Computed values

Al2VO5 (Cmcm), start: r²SCAN+U | G0W0 from r²SCAN+U with spin-orbit coupling | G0W0 band gap with spin-orbit coupling (r2SCAN+U starting point): 1.90 eV | conduction-band-edge exchange splitting ΔE_ex (G₀W₀/r²SCAN+U, with SOC): 0.73 eV